Calculated properties

According to r2SCAN+D3(BJ), ordered HfS1.25Te0.75 (Pm) (-0.8% axial strain in the [100] direction) has a volume of 25.8 Å³/atom.
At the HSEsol level, TiSi4C5 (I-4) shows a computed minimum vertical band gap of 2.689 eV.